Calculated properties

monoclinic As2Se3 (C2/m), Zn incorporated on the As sublattice, 4i lattice site, nearest-neighbour shell of 6 Se atoms, mean separation 2.68 Å by r²SCAN+rVV10 -> r_min(Zn–Se), charge state q = -1 2.46 Å, off-centre displacement of the Zn atom at charge -1 0.61 Å